Calculated properties

Crystal; Space group; Case; Method; Remark; Slope of the formation energy with tensile biaxial strain in the (001) plane (charge +1, Fermi level at the valence band top) [meV/%]; Slope of the formation energy with tensile strain under uniaxial stress along [100] (charge +1, Fermi level at the valence band top) [meV/%]
polar orthorhombic hafnia; Pca2_1; Si_Hf-Va_O, in its lowest form at each charge; hybrid DFT (HSE06); "the supercell may bias an open shell's anisotropy; not checked against measurements"; 90; -37